DFT results

BeSiCO in Pmm2
functional: MACE-MPA-0 (machine-learned potential)
energy relative to the I212121 ordering: -14.44 meV atom⁻¹